Within HSE06, CeHf3O8 (space group P-1, #2) is found to have a formation energy of -3.54 eV/atom.
Cu9Al27As18Se17S (space group Pmm2) was studied in r2SCANh, where its formation energy equals -0.73 eV/atom.
Within HSE06, BaI2·2H2O (space group C2/c, #15) is found to have a formation energy of -1.40 eV/atom. Experimentally, it has a formation enthalpy of -1218 kJ/mol for BaI2(H2O)2, or -1.403 eV/atom (monoclinic, 298 K).
CsGaTe2 (space group C2/c) was studied in r2SCAN+rVV10, where its formation energy equals -0.87 eV/atom.
Within r²SCAN, Pt5TlP (space group P4/mmm, #123) is found to have a formation energy of -0.28 eV/atom.
Zn3TeS2 (space group Cc, #9) was studied in r2SCAN+rVV10, where its formation energy equals -0.79 eV/atom.
Ag8Hg4CoGe3O16 (space group C2, #5) was studied in r²SCAN, where its formation energy equals -0.70 eV/atom.
Hg7Zn24SiSe32 (space group Cm, #8) was studied in HSEsol, where its formation energy equals -0.69 eV/atom.
Within HSE06, CeTi2O5 (space group Pmmn, #59) is found to have a formation energy of -3.33 eV/atom.
V3MoO6 (space group R3, #146) was studied in r²SCAN, where its formation energy equals -2.43 eV/atom.
Within r2SCAN+rVV10, PdSnSe (space group P2_13, #198) is found to have a formation energy of -0.53 eV/atom.
Within r2SCAN0, Sc8SnSi7O28 (space group Cm) is found to have a formation energy of -3.41 eV/atom.